Computed values

amorphous InGaZnO4 of low density (5.53 g/cm³), Zn atom (bonded to 4 O; 3.77 Å from the defect) at an O vacancy (charge +2; the missing O was bonded to 1 Ga and 3 Zn; nearest metals Ga at 2.3 Å, Zn at 2.6 Å, Zn at 3.1 Å, Zn at 3.5 Å and Ga at 3.6 Å) by r²SCAN (remark: such values missed their lab check; a learned potential made the glass; the sign means little, as η is near 1) → ⁶⁷Zn quadrupole coupling constant (C_Q) 23.7 MHz, η_Q 0.93